Computed values

| Formula | Symmetry | Method | Result |
|---|---|---|---|
| clathrate-II CsNa2Ge17 | - | r²SCAN | Cs 5p orbital occupancy per atom 6.0; centre of gravity of the occupied Cs 5p states with respect to the Fermi energy -10.42 eV; Ge 4s orbital occupancy per atom 1.4; centre of gravity of the occupied Ge 4s states with respect to the Fermi energy -9.54 eV; Ge 4p orbital occupancy per atom 2.7; centre of gravity of the occupied Ge 4p states with respect to the Fermi energy -4.31 eV |
| YGaTe3 | Ama2 | r2SCAN+rVV10 | Y 4d orbital occupancy per atom 1.8; Ga 4s orbital occupancy per atom 1.1; normalized first moment of the occupied Ga 4s projected density of states about the VBM -6.96 eV; Ga 4p orbital occupancy per atom 1.9; Te 5s orbital occupancy per atom 1.7; normalized first moment of the occupied Te 5s projected density of states about the VBM -10.78 eV |
| Cu5Sn2S7 | Cc | r²SCAN | Cu 3d orbital occupancy per atom 9.7; centre of gravity of the occupied Cu 3d states with respect to the Fermi energy -2.07 eV; Sn 5s orbital occupancy per atom 1.3; centre of gravity of the occupied Sn 5s states with respect to the Fermi energy -8.83 eV; Sn 5p orbital occupancy per atom 2.0; S 3p orbital occupancy per atom 4.8 |
| ScAlN2 | Pmc21 | r²SCAN | Sc 3d orbital occupancy per atom 1.4; normalized first moment of the occupied Sc 3d projected density of states about the VBM -1.94 eV; Al 3p orbital occupancy per atom 0.8; normalized first moment of the occupied Al 3p projected density of states about the VBM -2.93 eV; N 2p orbital occupancy per atom 4.4; normalized first moment of the occupied N 2p projected density of states about the VBM -1.93 eV |
| Pd9PtSb2 | P4/mmm | r²SCAN | Pd 4d orbital occupancy per atom 9.3; centre of gravity of the occupied Pd 4d states with respect to the Fermi energy -2.71 eV; Pt 5d orbital occupancy per atom 9.0; centre of gravity of the occupied Pt 5d states with respect to the Fermi energy -2.46 eV; Sb 5s orbital occupancy per atom 1.6; centre of gravity of the occupied Sb 5s states with respect to the Fermi energy -9.99 eV |
| LiVO2(TeO3) | P212121 | r²SCAN | O 2p orbital occupancy per atom 4.9; normalized first moment of the occupied O 2p projected density of states about the VBM -2.43 eV |
| Ce2Pt2Cd | P4/mbm | r²SCAN | Ce 5d orbital occupancy per atom 2.3; centre of gravity of the occupied Ce 5d states with respect to the Fermi energy -2.74 eV; Ce 4f orbital occupancy per atom 1.2; centre of gravity of the occupied Ce 4f states with respect to the Fermi energy -0.50 eV; Pt 5d orbital occupancy per atom 8.9; centre of gravity of the occupied Pt 5d states with respect to the Fermi energy -3.47 eV |
| C14H15ClN2 | P21 | r2SCAN+rVV10 | C 2p orbital occupancy per atom 2.8; normalized first moment of the occupied C 2p projected density of states about the VBM -5.25 eV; H 1s orbital occupancy per atom 0.7; normalized first moment of the occupied H 1s projected density of states about the VBM -5.67 eV; N 2p orbital occupancy per atom 3.6; normalized first moment of the occupied N 2p projected density of states about the VBM -4.75 eV |